film of tetrairon nitride (110) (Pm-3m) on lanthanum aluminate (10-14) (R-3c), fit 2
functional: r²SCAN+rVV10
d_min (film–substrate): 1.93 Å
interfacial dipole shift: 0.371 eV

film of chromium monoboride (111) (Cmcm) on beryllium sulfide (100) (F-43m), fit 2
functional: r²SCAN+rVV10
d_min (film–substrate): 1.85 Å
interfacial dipole shift: 0.532 eV

film of iron (110) (Im-3m) on calcium stannate (001) (Pnma), fit 2
functional: r²SCAN+rVV10
d_min (film–substrate): 1.90 Å
interfacial dipole shift: 1.63 eV

film of molybdenum ditelluride (0001) (P63/mmc) on carbon (100) (Fd-3m)
functional: r²SCAN+rVV10
d_min (film–substrate): 2.33 Å

P21/m TaS3(10-2) on P42/mnm SnO2(110), fit 2
functional: r²SCAN+rVV10
d_min (film–substrate): 2.29 Å
interfacial dipole shift: -1.44 eV

film of scandium antimonide (100) (Fm-3m) on 4H silicon carbide (10-10)
functional: r²SCAN+rVV10
d_min (film–substrate): 2.19 Å
interfacial dipole shift: -0.522 eV

film of cobalt (10-11) (P63/mmc) on silicon nitride (10-10) (P31c)
functional: r²SCAN+rVV10
d_min (film–substrate): 1.89 Å
interfacial dipole shift: 0.286 eV

film of iron rhodium (100) (Pm-3m) on aluminum nitride (10-10) (P63mc)
functional: r²SCAN+rVV10
d_min (film–substrate): 2.10 Å
interfacial dipole shift: -0.254 eV

film of nickel nitride (0001) (P6322) on sodium telluride (111) (Fm-3m)
functional: r²SCAN+rVV10
d_min (film–substrate): 2.62 Å
interfacial dipole shift: 3.71 eV

film of zirconium monosilicide (001) (Cmcm) on aluminum nitride (10-10) (P63mc)
functional: r²SCAN+rVV10
d_min (film–substrate): 2.20 Å
interfacial dipole shift: 0.0999 eV

film of titanium diselenide (0001) (P-3m1) on aluminum nitride (0001)A (P63mc)
functional: r²SCAN+rVV10
d_min (film–substrate): 1.87 Å
interfacial dipole shift: 1.58 eV

film of tungsten mononitride (0001) (P-6m2) on alumina (11-23) (R-3c), fit 3
functional: r²SCAN+rVV10
d_min (film–substrate): 2.16 Å
interfacial dipole shift: 2.25 eV

Im-3m Mo(111) on P63mc MgTe(10-10)
functional: r²SCAN+rVV10
d_min (film–substrate): 2.75 Å
interfacial dipole shift: -0.765 eV

film of gold (100) (Fm-3m) on barium sulfide (100) (Fm-3m)
functional: r²SCAN+rVV10
d_min (film–substrate): 2.70 Å
interfacial dipole shift: 2.31 eV

film of aluminum (111) (Fm-3m) on ditellurium pentoxide (001) (P21)
functional: r²SCAN+rVV10
d_min (film–substrate): 1.80 Å
interfacial dipole shift: -1.89 eV

film of gold (111) (Fm-3m) on beryllium sulfide (100) (F-43m), fit 2
functional: r²SCAN+rVV10
d_min (film–substrate): 2.38 Å
interfacial dipole shift: 0.120 eV

film of BaNb7O9 (001) (P4/mmm) on strontium oxide (100) (Fm-3m)
functional: r²SCAN+rVV10
d_min (film–substrate): 2.39 Å
interfacial dipole shift: 1.35 eV

film of nickel (100) (Fm-3m) on lithium fluoride (100) (Fm-3m)
functional: r²SCAN+rVV10
d_min (film–substrate): 2.20 Å
interfacial dipole shift: 1.63 eV

Fm-3m Al(111) on F-43m CuI(111)B, fit 4
functional: r²SCAN+rVV10
d_min (film–substrate): 2.46 Å
interfacial dipole shift: -0.520 eV

film of magnesium bismuthate (110) (P42/mnm) on silica (100) (P41212)
functional: r²SCAN+rVV10
d_min (film–substrate): 1.65 Å

R-3m PtCoO2(0001) on P21/m V2O5(001)
functional: r²SCAN+rVV10
d_min (film–substrate): 1.92 Å
interfacial dipole shift: -1.61 eV

film of vanadium aluminum carbide (0001) (P63/mmc) on gallium nitride (11-20) (P63mc)
functional: r²SCAN+rVV10
d_min (film–substrate): 2.18 Å
interfacial dipole shift: 1.20 eV

film of platinum (110) (Fm-3m) on strontium titanate (110) (Pm-3m), fit 2
functional: r²SCAN+rVV10
d_min (film–substrate): 1.98 Å
interfacial dipole shift: 0.770 eV

film of indium (101) (I4/mmm) on Ba2ZnN2 (110) (I4/mmm)
functional: r²SCAN+rVV10
d_min (film–substrate): 2.40 Å
interfacial dipole shift: 1.82 eV

film of La2BiO2 (103) (I4/mmm) on rubidium oxide (111) (Fm-3m)
functional: r²SCAN+rVV10
d_min (film–substrate): 2.94 Å
interfacial dipole shift: 1.98 eV

film of titanium diselenide (0001) (P-3m1) on zirconium germanate (112) (I41/a)
functional: r²SCAN+rVV10
d_min (film–substrate): 2.97 Å
interfacial dipole shift: -0.417 eV

film of ruthenium dioxide (110) (P42/mnm) on barium stannate (100) (Pm-3m)
functional: r²SCAN+rVV10
d_min (film–substrate): 1.93 Å
interfacial dipole shift: 0.894 eV

Pm-3m CoGa(110) on Fm-3m LiF(100)
functional: r²SCAN+rVV10
d_min (film–substrate): 2.93 Å
interfacial dipole shift: 0.692 eV

film of strontium orthovanadate (01-12) (R-3m) on silica (10-10) (P3221), fit 2
functional: r²SCAN+rVV10
d_min (film–substrate): 1.63 Å

film of titanium (0001) (P63/mmc) on boron nitride (110) (F-43m)
functional: r²SCAN+rVV10
d_min (film–substrate): 1.95 Å
interfacial dipole shift: -0.698 eV

film of gadolinium aluminate (100) (Pnma) on silica (10-10) (P3221), fit 2
functional: r²SCAN+rVV10
d_min (film–substrate): 1.59 Å

film of platinum (111) (Fm-3m) on aluminum antimonide (110) (F-43m), fit 2
functional: r²SCAN+rVV10
d_min (film–substrate): 2.34 Å
interfacial dipole shift: 1.60 eV